Calculated properties

crystal  space group  method  remark  surface energy [J/m2]
tetragonal CuInSi₂P₄(001) surface  I-4, no. 82  DFT-r2SCAN  may be polar  1.13